Computed values

| Compound | Space group | Case | Functional | Remark | Result |
|---|---|---|---|---|---|
| Mn₄Fe₂Ga₃ | P3̄m1 | - | r²SCAN | - | formation energy per atom -0.1 eV per atom |
| Ni3Zn | I4/mmm | (213) surface | r²SCAN | - | surface formation energy 2.1 J/m^2 |
| CoPSe | Pbca | - | r²SCAN | - | formation energy per atom -0.5 eV per atom |
| NdNiGe₂ | Cmcm | - | r²SCAN | - | formation energy per atom -0.8 eV per atom |
| Ag2MnSnS4 | Pmn21 | - | r²SCAN | - | bulk modulus B 56 GPa |
| ordered Mg₀.₅Zn₀.₅S | P4̄m2 | - | HSE06 | - | calculated bandgap 3.8 eV |
| CuFeO₃ | R3̄ | - | r²SCAN | - | net magnetization 0.6 Bohr magnetons per atom |
| In₃VO₆ | R3 | - | r²SCAN+U | - | density 6.76 g/cm3; signed distance to the hull of all other phases (positive above) 44 meV/atom |
| Ta₃Pd₇Au₂ | I4/mmm | (001) slab | r²SCAN | - | E_vac − EF 3.9 eV |
| ScNi₃Si₂ | P6/mmm | - | r²SCAN | - | mean atomic volume 13 A^3/atom |
| Ti3MoN4 | Pm-3m | - | r²SCAN | - | formation energy per atom -1.5 eV per atom |
| LiCr(CO3)2 | R-3 | - | r²SCAN | the magnetic order is undecided | largest atomic magnetic moment 2.46 μ_B; magnetic polarization J 0.39 T; energy gain of the FM state over the most stable alternative spin configuration 0.0 meV per magnetic atom |